First-principles data

* GaAlNP (#25), under biaxial strain of +2% in the (001) plane: SevenNet-l3i5 (machine-learned potential) volume 15.4 Å³ per atom
* GeCSi<sub>6</sub> (#146): GFN1-xTB (tight binding) density of states within about 0.2 eV of the Fermi level 0.215 states/eV per atom
* MgGeN2 (R3m): PET-OMAD-S (machine-learned potential) (remark: without LO-TO splitting) top optical phonon 811 cm⁻¹
* NbW<sub>3</sub>S<sub>8</sub> (#187): PBE+D3(BJ) lattice constant a 3.188 Å, lattice constant c 24.08 Å, density 7.058 g/cm³, mean distance to the nearest neighbour 2.421 Å, shortest distance from W to its first shell of neighbours 2.413 Å, longest distance from W to its first shell of neighbours 2.414 Å
* Y<sub>2</sub>FeAlO<sub>6</sub> (#225): DFT-PBE volume 10.3 Å³ per atom
* HfTi3O8 (C2/m): DFT-PBEsol shortest distance from Hf to its first shell of neighbours 2.066 Å, longest distance from Hf to its first shell of neighbours 2.069 Å
* MgCdZnO<sub>3</sub> (#44), under uniaxial strain of +1.5% in the [100] direction: PBE0@PBE calculated smallest direct gap 2.962 eV
* PdCuSn8 (C222): MACE-MPA-0 (machine-learned potential) volume 24.6 Å³ per atom